{"formula": "YSGG", "sg": "Ia-3d, No. 230", "xc": "r2SCAN", "Vzz(Y) [×10²¹ V/m²]": -4.43, "electric field gradient asymmetry η at the yttrium nucleus": 0.46, "Vzz(Sc) [×10²¹ V/m²]": -1.98, "electric field gradient asymmetry η at the scandium nucleus": 0.00, "Sc NQCC (absolute value) [MHz]": 10.6, "Sc NQR frequency ν_NQR (highest line) [MHz]": 2.26}
{"formula": "IrRh2K3O6", "sg": "C2/m, No. 12", "xc": "HSE06", "theoretical Eg^dir [eV]": 3.17, "theoretical Eg (with SOC) [eV]": 2.72, "theoretical spin-orbit-corrected direct band-gap energy [eV]": 2.90}
{"formula": "AuBa5", "sg": "Cm, No. 8", "xc": "r2SCAN", "heat of formation [eV/atom]": -0.26}
{"formula": "Zn3Pt2Sr", "sg": "P6/mmm, No. 191", "xc": "r2SCAN", "unscreened Drude plasma energy [eV]": 4.88, "minimum unscreened plasma energy over polarizations [eV]": 3.91, "lowest plasmon energy [eV]": 11.70, "−ε′/ε″ (633 nm)": 1.1, "total solar absorptance of an opaque surface [%]": 32, "T_vis of a 10 nm film [%]": 44}
{"formula": "TiPa8S17", "sg": "C2/m, No. 12", "xc": "r2SCAN", "heat of formation [eV/atom]": -1.91}
{"formula": "elpasolite ErNaCs2F6", "xc": "r2SCAN", "bulk modulus K [GPa]": 39}
{"formula": "SnAuSr2", "sg": "P4/mmm, No. 123", "xc": "r2SCAN", "ε′(633 nm)": -6.9, "imaginary dielectric function ε2(633 nm)": 9.7}
{"formula": "MnIr5Al4", "sg": "P4/mmm", "xc": "r2SCAN", "mean atomic volume [Å³/atom]": 13.6}